{"formula": "4H-SiC", "case": "vacancy–Mg complex (VC–MgSi), charge-state-specific ground-state geometry", "xc": "HSE", "remark": "not checked against measurements", "Fermi level above EV at which the stable charge state changes between 0 and -1, for a hydrostatic volume change of -1.5% [eV]": 2.249, "Fermi level above EV at which the stable charge state changes between 0 and -1, for a hydrostatic volume change of +1.5% [eV]": 2.242, "defect level E(0/-1) − Ev, (001) biaxial strain of -2% [eV]": 1.967, "defect level E(0/-1) − Ev, (001) biaxial strain of +2% [eV]": 2.330, "CTL (0/-1) from the valence band edge at -1% strain, [100] uniaxial loading, most favourable orientation [eV]": 2.109, "CTL (0/-1) from the valence band edge at +1% strain, [100] uniaxial loading, most favourable orientation [eV]": 2.246}
{"formula": "alpha-Ge", "case": "vacancy–Ga complex (VGe–GaGe), at the measured lattice, charge -2, spin 1/2, about Cs symmetry, nucleus: Ge with 4 Ge at 2.45 to 2.51 Å, 4.47 Å from the atom with the most spin, mean of 2 alike", "xc": "HSE", "remark": "probably depends on the cell's size; sensitive to the k-mesh; the isotropic part lacks core polarization", "a_iso(⁷³Ge) [MHz]": -4.62, "anisotropic ⁷³Ge hyperfine coupling constant b (A∥ = a + 2b) [MHz]": -0.78}
{"formula": "amorphous InGaO_x (In/Ga = 1/2)", "case": "O atom (bonded to 1 In and 2 Ga; 3.56 Å from the defect) at an O vacancy holding one H (charge -1; as H on metal; the missing O was bonded to 1 In and 2 Ga; nearest metals Ga at 1.6 Å, In at 1.7 Å, Ga at 2.1 Å, Ga at 3.2 Å and Ga at 3.8 Å)", "xc": "HSE06 on r²SCAN geometries", "remark": "such values missed their lab check; a learned potential made the glass; metals trap two of the electrons, and in HSE06 such forms are almost never as stable as charge +1", "C_Q(¹⁷O) [MHz]": 5.22}
{"formula": "amorphous In-Ga-Zn oxide (In:Ga:Zn = 1:4:1)", "case": "In atom (bonded to 6 O at 2.15 to 2.28 Å), defect-free, quenched sample 4", "xc": "r²SCAN", "remark": "such values missed their lab check, which had only other elements; a learned potential made the glass", "¹¹⁵In quadrupolar coupling constant C_Q [MHz]": 72, "EFG asymmetry parameter η": 0.71}